Computed values

crystal, symmetry, system, theory, net spin magnetization integrated over the cell [μB], largest local spin magnetic moment μ_spin [μB]
CdSeO3 (cadmium selenite), No. 62, "N at the O position (N_O) (1-fold site), doped with 4.17% nitrogen", DFT (PBEsol), 1, 0.449